DFT results

At the PBE level, Tl₂BrI (P4/mmm) shows a density of 7.047 g/cm³, a mean distance to the nearest neighbour of 3.582 Å, a lattice constant a of 4.175 Å, a lattice constant c of 8.320 Å and a mean distance from the Tl site to its 14 nearest neighbours of 3.852 Å.

At the r2SCAN level, Ca₂LaSiP (P4mm) shows a density of 2.792 g/cm³, a mean distance to the nearest neighbour of 2.797 Å, a lattice constant a of 4.863 Å, a lattice constant c of 6.997 Å and a mean distance from the Si site to its 5 nearest neighbours of 2.773 Å.

According to PBE, Hf3V2N5 (R-3m) has a density of 11.09 g/cm³, a mean distance to the nearest neighbour of 2.180 Å, a lattice constant a of 3.145 Å, a lattice constant c of 37.10 Å and a mean distance from the V site to its 6 nearest neighbours of 2.140 Å.

According to PBEsol, In₃V₃N₈ (P-6) has a density of 4.909 g/cm³, a mean distance to the nearest neighbour of 1.844 Å, a lattice constant a of 8.553 Å, a lattice constant c of 3.254 Å and a mean distance from the In site to its 4 nearest neighbours of 2.119 Å.

According to r2SCAN, Ca₃O₂Se (P-3m1) has a density of 3.666 g/cm³, a mean distance to the nearest neighbour of 2.547 Å, a lattice constant a of 3.647 Å, a lattice constant c of 9.091 Å and a mean distance from the Ca site to its 6 nearest neighbours of 2.602 Å.

At the PBE level, Mn₄InAlC₂ (P-6m2) shows a density of 6.688 g/cm³, a mean distance to the nearest neighbour of 2.174 Å, a lattice constant a of 2.946 Å, a lattice constant c of 12.74 Å and a mean distance from the Mn site to its 3 nearest neighbours of 1.986 Å.

At the PBE level, fcc copper shows a density of 8.747 g/cm³, a mean distance to the nearest neighbour of 2.574 Å, a lattice constant a of 3.641 Å and a mean distance from the Cu site to its 12 nearest neighbours of 2.574 Å. In experiments on Cu (Fm-3m), the density is 8.93 g/cm³ (fcc) and a = 3.6 Å.

At the PBEsol level, PbGeSTe (Pmm2) shows a density of 6.863 g/cm³, a mean distance to the nearest neighbour of 2.807 Å, a lattice constant a of 4.153 Å, a lattice constant b of 6.053 Å, a lattice constant c of 4.230 Å and a mean distance from the Ge site to its 6 nearest neighbours of 2.988 Å.

According to PBEsol, chalcopyrite copper aluminum sulfide (I-42d) has a density of 3.552 g/cm³, a mean distance to the nearest neighbour of 2.269 Å, a lattice constant a of 5.258 Å, a lattice constant c of 10.46 Å and a mean distance from the S site to its 4 nearest neighbours of 2.273 Å. Experimentally, it has a density of 3.47 g/cm³ (chalcopyrite) and a = 5.323, c = 10.44 Å (chalcopyrite, 298 K).

According to PBE, Pt₃Bi₂Se₂ (I2₁3) (uniaxial strain ε = +1% along [110]) has a density of 11.79 g/cm³, a mean distance to the nearest neighbour of 2.570 Å, a shortest distance from Pt to its first shell of neighbours of 2.462 Å, a longest distance from Pt to its first shell of neighbours of 2.467 Å and a mean transverse strain of -0.413 %.

According to r2SCAN, Ag2ZnSiS4 (I-42m) has a density of 4.381 g/cm³, a mean distance to the nearest neighbour of 2.269 Å, a lattice constant a of 5.254 Å, a lattice constant c of 12.01 Å and a mean distance from the Si site to its 4 nearest neighbours of 2.141 Å. When Ag2ZnSiS4 (monoclinic, Pc) is measured, the density is 4.366 g/cm³ (calculated from X-ray cell).

At the PBE level, Li₂MgSi₂O₆ (R-3) (external pressure of 12 GPa) shows a density of 3.486 g/cm³, a mean distance to the nearest neighbour of 1.821 Å, a shortest distance from Li to its first shell of neighbours of 1.989 Å, a longest distance from Li to its first shell of neighbours of 1.989 Å and a change in volume of -21.65 %.